Calculated properties

Crystal	Case	Method	Remark	Result
interstitial O near the interface of amorphous HfO2 on amorphous SiO2	4.0 Å into the amorphous SiO2 from interface 1, bonded to 2 O at charge +2, bonded to 3 Hf at charge -2	DFT (r2SCAN)	one site in one model; the defect moves or rebonds away from this site; its depth differs with its charge; the same calculation in HSE06 missed its lab check	effective correlation energy U (charge +1) 0.36 eV; effective correlation energy U (charge 0) 0.54 eV
a Ga vacancy near the interface of SiO2 on the polar faces of GaN	3.9 Å into the GaN from interface 2, the N face, (000-1), of GaN against SiO2, at a site bonded to 4 N	HISS	one site in one model; the same calculation in HSE06 missed its lab check	effective correlation energy U (charge -1) 0.51 eV
silicon vacancy near the interface of SiO2 with the two polar faces of 4H-SiC in model 3	depth 5.8 Å in 4H-SiC from interface 1, Si-face (0001) 4H-SiC/SiO2, 4-fold C-coordinated site	DFT (r2SCAN)	one site in one model; the same calculation in HSE06 missed its lab check	effective correlation energy U (charge -2) 0.45 eV; effective correlation energy U (charge -3) 0.47 eV